Simulation summary

Measurements on unstrained BN (zincblende, F-43m) find a density of 3.45 g/cm³ (298 K).
Q: What does PBEsol give for zinc-blende BN (uniaxial strain ∥ [110]: -2%)?
A: The density is 3.567 g/cm³, the mean distance to the nearest neighbour is 1.545 Å, the shortest distance from N to its first shell of neighbours is 1.545 Å, the longest distance from N to its first shell of neighbours is 1.563 Å and the mean transverse strain is 0.220 %.